Simulation summary

When Pd5Si (C2/m, monoclinic) is calculated with DFT-r2SCAN (remark: +0.83 eV and +1.01 eV on other faces), the E_ads(H) − E_ads(S) (r2SCAN) is 1.04 eV.